First-principles data

With r2SCAN+rVV10, we obtain for C4H6N10 (P2_1/c) a VB1–VB2 splitting of 0.00 eV.

With r2SCAN, we obtain for Li3BiS3 (R-3) a VB1–VB2 splitting of 0.62 eV.

With r2SCAN, we obtain for SrHfO3 (strontium hafnate) (R-3) a VB1–VB2 splitting of 0.05 eV.

With r2SCAN+rVV10, we obtain for ordered Cs1.5Rb0.5TlBr3 (C2/m) a VB1–VB2 splitting of 0.01 eV.

With r2SCAN, we obtain for Ba2YTaO6 (barium yttrium tantalate) (Fm-3m) a VB1–VB2 splitting of 0.00 eV.

With r2SCAN, we obtain for FrHS2O7 (P-1) a VB1–VB2 splitting of 0.01 eV.

Calculations on C6H4LiNO3 (C2/c) with r2SCAN+rVV10 yield a VB1–VB2 splitting of 0.00 eV.

With r2SCAN+U, we obtain for SrNiF6 (R-3) a VB1–VB2 splitting of 0.00 eV.

With r2SCAN, we obtain for Ba2LaSbO6 (R-3) a VB1–VB2 splitting of 0.05 eV.

With r2SCAN+rVV10, we obtain for CsRbGeOSeS (C2/m) a VB1–VB2 splitting of 0.00 eV.

With r2SCAN, we obtain for SiO2 (silicon dioxide) (Cmcm) a VB1–VB2 splitting of 0.00 eV.

Calculations on Rb2ZnSiTe4 (I-42m) with r2SCAN+rVV10 yield a VB1–VB2 splitting of 0.00 eV.